DFT results

Crystal & Symmetry & Theory & Volume [Å³ per atom] \\
\hline
Nb2MoAl & Ama2 & PET-OMAD-S (machine-learned potential) & 16 \\